{"formula": "Cu3GdO3", "sg": "P2/c", "xc": "r²SCAN", "mean atomic volume [A^3/atom]": 14}